Simulation summary

compound & space group & theory & result \\
\hline
Ag3SbS4 & I-42m & r2SCAN meta-GGA & S quadrupolar coupling constant C_Q (absolute value) 29.3 MHz; highest S NQR frequency 14.7 MHz \\
ScVRh4Ga2 & P4/mmm & r2SCAN meta-GGA & V quadrupolar coupling constant C_Q (absolute value) 7.82 MHz; highest V NQR frequency 1.68 MHz; Rh-site V_zz 1.21 ×10²¹ V/m²; electric field gradient asymmetry η at the rhodium nucleus 0.75 \\
CsFeIO6 & P312 & r2SCAN meta-GGA & O quadrupolar coupling constant C_Q (absolute value) 7.98 MHz; highest O NQR frequency 2.33 MHz \\
Au8In2Bi & P-1 & r2SCAN meta-GGA & Bi quadrupolar coupling constant C_Q (absolute value) 238 MHz; highest Bi NQR frequency 36.5 MHz \\
Ba2CdZnAs2F2 & P-4m2 & r2SCAN meta-GGA & As quadrupolar coupling constant C_Q (absolute value) 16.4 MHz; highest As NQR frequency 9.21 MHz \\
RbCeAlS4 & P21/m & r2SCAN+rVV10 & Al quadrupolar coupling constant C_Q (absolute value) 4.49 MHz; highest Al NQR frequency 1.25 MHz \\
Ti4CuGe3 & I4/mcm & r2SCAN meta-GGA & Cu quadrupolar coupling constant C_Q (absolute value) 11.0 MHz; highest Cu NQR frequency 5.51 MHz \\
CuGaI3Cl & P1 & r2SCAN+rVV10 & Ga quadrupolar coupling constant C_Q (absolute value) 1.56 MHz; highest Ga NQR frequency 0.860 MHz; Cl-site V_zz 15.8 ×10²¹ V/m²; electric field gradient asymmetry η at the chlorine nucleus 0.56; Cl quadrupolar coupling constant C_Q (absolute value) 31.3 MHz; highest Cl NQR frequency 16.4 MHz \\
ScMgHf2N & P4/mmm & r2SCAN meta-GGA & Mg quadrupolar coupling constant C_Q (absolute value) 0.421 MHz; highest Mg NQR frequency 0.126 MHz; Hf-site V_zz -38.8 ×10²¹ V/m²; electric field gradient asymmetry η at the hafnium nucleus 0.34; Hf quadrupolar coupling constant C_Q (absolute value) 3158 MHz; highest Hf NQR frequency 669 MHz \\
VCu2 & P6/mmm & r2SCAN meta-GGA & Cu quadrupolar coupling constant C_Q (absolute value) 8.74 MHz; highest Cu NQR frequency 4.37 MHz \\
NaCoTiSe3 & P21/m & r2SCAN meta-GGA & Co quadrupolar coupling constant C_Q (absolute value) 25.6 MHz; highest Co NQR frequency 5.19 MHz; Ti-site V_zz -1.72 ×10²¹ V/m²; electric field gradient asymmetry η at the titanium nucleus 0.04; Ti quadrupolar coupling constant C_Q (absolute value) 10.3 MHz; highest Ti NQR frequency 2.20 MHz \\
KBN2H6 & P21 & r2SCAN+rVV10 & B quadrupolar coupling constant C_Q (absolute value) 0.349 MHz; highest B NQR frequency 0.184 MHz \\